Computed values

- ordered MnAl1.5Ga1.5 in C222, No. 21: DFT-PBEsol (remark: doubtful: two programs disagree under PBEsol) excess enthalpy over a mechanical mixture of I4/mmm MnAl3 and I4/mmm MnGa3 -21.06 meV/atom, isotropic Poisson ratio (VRH) 0.264, aggregate compressional wave velocity V_P 5.799 km s⁻¹